Computed values

- TiPdNiAl (P-6m2), on the lattice of HfPdNiAl: PBEsol electronic density of states near the Fermi level (within about 0.2 eV) 0.782 states/eV per atom
- USbAs (P4/nmm, No. 129): PBEsol+SOC (remark: doubtful) electronic density of states near the Fermi level (within about 0.2 eV) 1.812 states/eV per atom, largest local magnetic moment (spin contribution) 1.024 μ_B, maximum absolute local orbital moment 1.861 μ_B